## MgRu4Si3 [Im-3m]
r2SCAN meta-GGA results
enthalpy of formation: -0.56 eV atom⁻¹

## HfZrC₂ [R3̄m, No. 166]
r2SCAN meta-GGA results
enthalpy of formation: -1.04 eV atom⁻¹